- MoF3 adsorbed on Si-terminated tetragonal MoSi2(112): rev-vdW-DF2 d_min(Mo–Si), adsorbate Mo to surface Si 2.52 angstrom, minimum Mo(ads)-Mo(surf) bond distance 3.31 angstrom, d_min(F–Si), adsorbate F to surface Si 1.75 angstrom, max. Mo-F bond length (adsorbate) 2.30 angstrom
- MoO2I adsorbed on the (110) facet of Mo3Si with Si as the terminating layer: rev-vdW-DF2 d_min(Mo–Si), adsorbate Mo to surface Si 2.46 angstrom, minimum Mo(ads)-Mo(surf) bond distance 2.67 angstrom, d_min(I–Si), adsorbate I to surface Si 3.02 angstrom, d_min(I–Mo), adsorbate I to surface Mo 3.10 angstrom, d_min(O–Si), adsorbate O to surface Si 1.72 angstrom, d_min(O–Mo), adsorbate O to surface Mo 2.22 angstrom
- MoF adsorbed on the (110) facet of Mo5Si3 with Si as the terminating layer: rev-vdW-DF2 d_min(Mo–Si), adsorbate Mo to surface Si 2.40 angstrom, minimum Mo(ads)-Mo(surf) bond distance 3.04 angstrom, d(Mo–F) in the adsorbate 1.87 angstrom